Computed values

compound  system  method  remark  E_seg^FS (interstitial site in bulk Rh → most stable site on either fracture surface, negative = bound) [eV]
N at the Σ3 (112)[1-10] symmetric tilt grain boundary in fcc Rh  one solute atom per 0.71 nm²  DFT-r2SCAN  not checked against measurements  -2.43